Calculated properties

When Ag3Ga3S3Te2Se [No. 157] (same cell size and shape as In3Ga3S3Te2Se) is calculated with r2SCAN+D3(BJ), the mean NN distance is 2.505 angstrom and the ⟨d⟩ from the Ag site to its 4 NNs is 2.649 angstrom.